Simulation summary

SiN₁.₃₃₃ glass by r2SCAN+rVV10 (remark: a learned potential made the glass; this method failed its lab check; its conductivities tend to be low) → thermal conductivity (Allen-Feldman, 600 K) 1.96 W/mK